Computed values

dimerized Si(100) (2×1) with a monolayer of F, one on each dimer atom, N atom (bonded to 2 C and Ti; one of 3 alike) of intact adsorbed Ti(NMe2)4, at a coverage of 0.85/nm²; PBEsol ΔSCF on r2SCAN+rVV10 geometries (remark: not checked against measurements; partly dissociated, with a bond stretched by over 18%; at best metastable, as a reacted form is lower); N 1s core-electron binding energy shift ΔCEBE relative to N with 2 C and Ti as bonded neighbours in Ti(NMe2)4 vapour: 1.12 eV